DFT results

sulphur (S) [P3121] | LDA (remark: doubtful: it relaxed to a cell whose proportions differ from the given one's by over 8%) | bulk modulus: 24 GPa; vs experimental value: S (amorphous, glassy): bulk modulus 7.9 GPa (273 K)
Hf2TiN2O [I4/mmm] | SevenNet-l3i5 (machine-learned potential) | bulk modulus: 245 GPa
YCu2Er intermetallic [Fm-3m], lattice fixed to that of YCu2In | PBEsol | bulk modulus: 120 GPa
ordered InP0.5Sb0.5 [P3m1] | PET-OMat-S (machine-learned potential) | bulk modulus: 44 GPa
In4GaAsSb4 [R-3m] | PET-OMat-S (machine-learned potential) | bulk modulus: 48 GPa
zinc metastannate (ZnSnO3) [R32] | MACE-MPA-0 (machine-learned potential) | bulk modulus: 157 GPa
fcc cobalt | PBEsol | bulk modulus: 229 GPa; vs experimental value: bulk modulus 187 GPa (fcc)
molybdenum niobium nitride MoNb7N8 [P2/m] | PET-OMat-S (machine-learned potential) | bulk modulus: 281 GPa
Cd2Zn2S3Te [P3m1] | MACE-MPA-0 (machine-learned potential) | bulk modulus: 46 GPa
PtSeTe [P3m1] | PBE+D3(BJ) | bulk modulus: 75 GPa
InGa2As3 [Imm2], on the lattice of InGa2P3 | PET-OMat-S (machine-learned potential) | bulk modulus: 96 GPa
copper (Cu) [Fm-3m] | r2SCAN | bulk modulus: 161 GPa; vs experimental value: bulk modulus 142 GPa (fcc)